DFT results

| formula | space group | theory | result |
|---|---|---|---|
| Cu2ZrSe2S | C2/m | the study of doping limits (r2SCAN, against HSE06's band edges) | n-type doping limit below the conduction band minimum 0.47 eV; p-type Fermi-level pinning energy above the valence-band maximum 0.00 eV |
| GeSi2Se6 | Fdd2 | the study of doping limits (r2SCAN+rVV10, against HSE06's band edges) | n-type doping limit below the conduction band minimum 0.454 eV |
| schafarzikite-type zinc antimonite | - | the study of doping limits (r2SCAN, against HSE06's band edges) | n-type doping limit below the conduction band minimum 0.39 eV; p-type Fermi-level pinning energy above the valence-band maximum 1.37 eV |
| CuAlSnS4 | Imma | the study of doping limits (r2SCAN, against HSE06's band edges) | n-type doping limit below the conduction band minimum -0.02 eV; p-type Fermi-level pinning energy above the valence-band maximum 0.62 eV |
| CuAlSeS | Cc | the study of doping limits (r2SCAN, against HSE06's band edges) | n-type doping limit below the conduction band minimum 1.30 eV; p-type Fermi-level pinning energy above the valence-band maximum -0.19 eV |
| α-zinc pyrovanadate | C2/c | the study of doping limits (r2SCAN, against HSE06's band edges) | n-type doping limit below the conduction band minimum -0.03 eV; p-type Fermi-level pinning energy above the valence-band maximum 1.47 eV |
| Ag2In2TeS3 | C2 | the study of doping limits (r2SCAN+rVV10, against HSE06's band edges) | n-type doping limit below the conduction band minimum 0.03 eV; p-type Fermi-level pinning energy above the valence-band maximum 0.32 eV; higher of the two doping limits, each measured into the gap from its band edge 0.32 eV |
| Ca2Sb2O7 | Imma | the study of doping limits (r2SCAN, against HSE06's band edges) | n-type doping limit below the conduction band minimum -0.55 eV; p-type Fermi-level pinning energy above the valence-band maximum 0.98 eV |